Na2BaO (P4/nmm, tetragonal), spin-orbit: if heavy / r2SCAN meta-GGA / phonon-limited resistivity along the most conductive direction at 300 K 5.74 μΩ cm / ρ_max/ρ_min over crystal directions 544.58 / r2SCAN Ziman electron-phonon resistivity at 77 K, SOC-corrected where applicable 1.60 μΩ cm / (1/ρ)(dρ/dT) of the phonon-limited resistivity at 300 K in r2SCAN with any SOC correction 0.352 % per K / τ_Drude (300 K, r2SCAN, SOC-corrected where applicable) 40.4 fs / plasma frequency ωp (r²SCAN, with any spin-orbit correction) 3.76 eV
MnFeCo2 (Fm-3m, cubic) / DFT (PBEsol) / phonon-limited resistivity along the most conductive direction at 300 K 12.72 μΩ cm / mean current spin polarization ⟨P⟩ (e-ph scattering only) 5 % / abs(mean current spin polarization), e–ph scattering only 5 % / phonon-limited current spin polarization P, maximized over direction 5 %
molybdenum mononitride (P63/mmc, hexagonal) / DFT (PBEsol) / phonon-limited resistivity along the most conductive direction at 300 K 11.42 μΩ cm / ρ_max/ρ_min over crystal directions 3.90 / electron-phonon resistivity at 77 K in the Ziman approximation 1.38 μΩ cm / phonon-limited TCR at 300 K 0.426 % per K / Drude scattering time τ at 300 K 6.9 fs / Drude plasma frequency ωp from PBEsol 6.82 eV
LiPdGa (P-3m1, trigonal), spin-orbit: if heavy / r2SCAN meta-GGA / phonon-limited resistivity along the most conductive direction at 300 K 8.38 μΩ cm / ρ_max/ρ_min over crystal directions 1.09 / r2SCAN Ziman electron-phonon resistivity at 77 K, SOC-corrected where applicable 1.55 μΩ cm / (1/ρ)(dρ/dT) of the phonon-limited resistivity at 300 K in r2SCAN with any SOC correction 0.362 % per K / τ_Drude (300 K, r2SCAN, SOC-corrected where applicable) 10.9 fs / plasma frequency ωp (r²SCAN, with any spin-orbit correction) 7.13 eV
CsCl-type FeCo / DFT (PBEsol) / phonon-limited resistivity along the most conductive direction at 300 K 2.44 μΩ cm / mean current spin polarization ⟨P⟩ (e-ph scattering only) 94 % / abs(mean current spin polarization), e–ph scattering only 94 % / phonon-limited current spin polarization P, maximized over direction 94 %
RuRh3In4 (Im-3m, cubic) / DFT (PBEsol) / phonon-limited resistivity along the most conductive direction at 300 K 3.90 μΩ cm / ρ_max/ρ_min over crystal directions 1.00 / electron-phonon resistivity at 77 K in the Ziman approximation 0.65 μΩ cm / phonon-limited TCR at 300 K 0.356 % per K / Drude scattering time τ at 300 K 70.4 fs / Drude plasma frequency ωp from PBEsol 4.22 eV
Re4Pt3 (P-3m1, trigonal) / r2SCAN meta-GGA / phonon-limited resistivity along the most conductive direction at 300 K 24.56 μΩ cm / ρ_max/ρ_min over crystal directions 2.24 / Ziman resistivity ρe-ph at T = 77 K (r²SCAN) 5.57 μΩ cm / temperature coefficient of resistivity (TCR) due to electron-phonon scattering at 300 K, calculated with r2SCAN 0.350 % per K / Drude relaxation time at 300 K (r2SCAN) 4.6 fs / plasma energy ħω_p (r2SCAN) 5.91 eV
Ni3Ga2Al (P6/mmm, hexagonal), spin-orbit: if heavy / r2SCAN meta-GGA / phonon-limited resistivity along the most conductive direction at 300 K 2.82 μΩ cm / ρ_max/ρ_min over crystal directions 9.22 / r2SCAN Ziman electron-phonon resistivity at 77 K, SOC-corrected where applicable 0.96 μΩ cm / (1/ρ)(dρ/dT) of the phonon-limited resistivity at 300 K in r2SCAN with any SOC correction 0.371 % per K / τ_Drude (300 K, r2SCAN, SOC-corrected where applicable) 22.1 fs / plasma frequency ωp (r²SCAN, with any spin-orbit correction) 5.65 eV
Y5RhAu9 (Cm) / DFT (PBEsol) / phonon-limited resistivity along the most conductive direction at 300 K 20.87 μΩ cm / ρ_max/ρ_min over crystal directions 1.41 / electron-phonon resistivity at 77 K in the Ziman approximation 5.22 μΩ cm / phonon-limited TCR at 300 K 0.344 % per K / Drude scattering time τ at 300 K 17.0 fs / Drude plasma frequency ωp from PBEsol 3.40 eV
Mo2RuAl4B2 (Pmmn, orthorhombic), spin-orbit: if heavy / r2SCAN meta-GGA / phonon-limited resistivity along the most conductive direction at 300 K 18.19 μΩ cm / ρ_max/ρ_min over crystal directions 46.92 / r2SCAN Ziman electron-phonon resistivity at 77 K, SOC-corrected where applicable 3.06 μΩ cm / (1/ρ)(dρ/dT) of the phonon-limited resistivity at 300 K in r2SCAN with any SOC correction 0.432 % per K / τ_Drude (300 K, r2SCAN, SOC-corrected where applicable) 28.2 fs / plasma frequency ωp (r²SCAN, with any spin-orbit correction) 2.24 eV
D03 Fe3Co / DFT (PBEsol) / phonon-limited resistivity along the most conductive direction at 300 K 5.67 μΩ cm / mean current spin polarization ⟨P⟩ (e-ph scattering only) 75 % / abs(mean current spin polarization), e–ph scattering only 75 % / phonon-limited current spin polarization P, maximized over direction 75 %
NiZnAl4 (P4/mcc, tetragonal), spin-orbit: if heavy / r2SCAN meta-GGA / phonon-limited resistivity along the most conductive direction at 300 K 8.04 μΩ cm / ρ_max/ρ_min over crystal directions 1.20 / r2SCAN Ziman electron-phonon resistivity at 77 K, SOC-corrected where applicable 1.24 μΩ cm / (1/ρ)(dρ/dT) of the phonon-limited resistivity at 300 K in r2SCAN with any SOC correction 0.374 % per K / τ_Drude (300 K, r2SCAN, SOC-corrected where applicable) 10.2 fs / plasma frequency ωp (r²SCAN, with any spin-orbit correction) 7.52 eV
Mn5FeBi3Sb3 (R3) / DFT (PBEsol) / phonon-limited resistivity along the most conductive direction at 300 K 25.02 μΩ cm / mean current spin polarization ⟨P⟩ (e-ph scattering only) 92 % / abs(mean current spin polarization), e–ph scattering only 92 % / phonon-limited current spin polarization P, maximized over direction 93 %
ZrTiFe4 (F-43m, cubic) / DFT (PBEsol) / phonon-limited resistivity along the most conductive direction at 300 K 34.77 μΩ cm / mean current spin polarization ⟨P⟩ (e-ph scattering only) 38 % / abs(mean current spin polarization), e–ph scattering only 38 % / phonon-limited current spin polarization P, maximized over direction 38 %
Ni3AlTe2 (P63/mmc, hexagonal) / r2SCAN meta-GGA / phonon-limited resistivity along the most conductive direction at 300 K 16.20 μΩ cm / ρ_max/ρ_min over crystal directions 13.44 / Ziman resistivity ρe-ph at T = 77 K (r²SCAN) 3.85 μΩ cm / temperature coefficient of resistivity (TCR) due to electron-phonon scattering at 300 K, calculated with r2SCAN 0.360 % per K / Drude relaxation time at 300 K (r2SCAN) 13.6 fs / plasma energy ħω_p (r2SCAN) 3.91 eV
LuHf3Be4Ge3Si (P-6m2, hexagonal) / DFT (PBEsol) / phonon-limited resistivity along the most conductive direction at 300 K 14.36 μΩ cm / ρ_max/ρ_min over crystal directions 1.32 / electron-phonon resistivity at 77 K in the Ziman approximation 2.07 μΩ cm / phonon-limited TCR at 300 K 0.394 % per K / Drude scattering time τ at 300 K 21.6 fs / Drude plasma frequency ωp from PBEsol 3.81 eV
NbMn2Co4Al (P4/mmm, tetragonal) / DFT (PBEsol) / phonon-limited resistivity along the most conductive direction at 300 K 20.75 μΩ cm
Mg6Rh3Sn (P4/mmm, tetragonal) / DFT (PBEsol) / phonon-limited resistivity along the most conductive direction at 300 K 10.18 μΩ cm / ρ_max/ρ_min over crystal directions 1.34 / electron-phonon resistivity at 77 K in the Ziman approximation 2.19 μΩ cm / phonon-limited TCR at 300 K 0.351 % per K / Drude scattering time τ at 300 K 16.2 fs / Drude plasma frequency ωp from PBEsol 5.21 eV
Ca2Zr3C2O3 (R-3m, rhombohedral), spin-orbit: if heavy / r2SCAN meta-GGA / phonon-limited resistivity along the most conductive direction at 300 K 15.52 μΩ cm / ρ_max/ρ_min over crystal directions 521.20 / r2SCAN Ziman electron-phonon resistivity at 77 K, SOC-corrected where applicable 1.57 μΩ cm / (1/ρ)(dρ/dT) of the phonon-limited resistivity at 300 K in r2SCAN with any SOC correction 0.467 % per K / τ_Drude (300 K, r2SCAN, SOC-corrected where applicable) 16.2 fs / plasma frequency ωp (r²SCAN, with any spin-orbit correction) 3.60 eV
Sc2AlN (P63/mmc), spin-orbit: if heavy / r2SCAN meta-GGA / phonon-limited resistivity along the most conductive direction at 300 K 26.65 μΩ cm / ρ_max/ρ_min over crystal directions 3.80 / r2SCAN Ziman electron-phonon resistivity at 77 K, SOC-corrected where applicable 5.51 μΩ cm / (1/ρ)(dρ/dT) of the phonon-limited resistivity at 300 K in r2SCAN with any SOC correction 0.375 % per K / τ_Drude (300 K, r2SCAN, SOC-corrected where applicable) 7.8 fs / plasma frequency ωp (r²SCAN, with any spin-orbit correction) 4.22 eV
CoNiPt (Imm2, orthorhombic) / DFT (PBEsol) / phonon-limited resistivity along the most conductive direction at 300 K 3.08 μΩ cm / mean current spin polarization ⟨P⟩ (e-ph scattering only) 83 % / abs(mean current spin polarization), e–ph scattering only 83 % / phonon-limited current spin polarization P, maximized over direction 87 %
MnCo2As (Fm-3m) / DFT (PBEsol) / phonon-limited resistivity along the most conductive direction at 300 K 12.01 μΩ cm / mean current spin polarization ⟨P⟩ (e-ph scattering only) 86 % / abs(mean current spin polarization), e–ph scattering only 86 % / phonon-limited current spin polarization P, maximized over direction 86 %
VCrB2 (Amm2, orthorhombic), spin-orbit: if heavy / r2SCAN meta-GGA / phonon-limited resistivity along the most conductive direction at 300 K 12.76 μΩ cm / ρ_max/ρ_min over crystal directions 1.71 / r2SCAN Ziman electron-phonon resistivity at 77 K, SOC-corrected where applicable 0.66 μΩ cm / (1/ρ)(dρ/dT) of the phonon-limited resistivity at 300 K in r2SCAN with any SOC correction 0.474 % per K / τ_Drude (300 K, r2SCAN, SOC-corrected where applicable) 12.8 fs / plasma frequency ωp (r²SCAN, with any spin-orbit correction) 4.99 eV
Fe3Pt (Immm, orthorhombic) / DFT (PBEsol) / phonon-limited resistivity along the most conductive direction at 300 K 3.82 μΩ cm / mean current spin polarization ⟨P⟩ (e-ph scattering only) 90 % / abs(mean current spin polarization), e–ph scattering only 90 % / phonon-limited current spin polarization P, maximized over direction 94 %